Calculations on a monoclinic Ta$_{2}$Sr$_{2}$O$_{7}$(1 1 0) slab (C2/m) (16.7 Å slab) with HSE12s+SOC yield a calculated smallest direct gap of 5.717 eV. As measured, bulk Ta2Sr2O7 (Cmcm) has a band gap of 4.6 eV (powder).
With HISS, we obtain for monoclinic ordered In$_{0.6}$Ga$_{0.4}$As$_{0.8}$Sb$_{0.2}$ (Cm) a calculated smallest direct gap of 0.810 eV.
Calculations on a 2D sheet of rhombohedral CaS$_{2}$O$_{6}$ (R3) (2 monolayers) with LDA yield a calculated smallest direct gap of 5.814 eV.
With r2SCAN, we obtain for a tetragonal MgK$_{2}$H$_{4}$(1 0 0) slab (I4/mmm) (10.0 Å slab) a calculated smallest direct gap of 3.274 eV.